{"formula": "HgGeSe", "sg": "P3m1", "xc": "r2SCAN+SOC", "valence spin splitting [meV]": 57, "conduction spin splitting [meV]": 0.00, "conduction spin splitting coefficient α [eV Å]": 0.21}
{"formula": "MgPd7Si2", "sg": "I4/mmm", "xc": "r²SCAN", "nearest neighbours (Pd–Si) [Å]": 2.39, "nearest neighbours (Mg–Pd) [Å]": 2.80}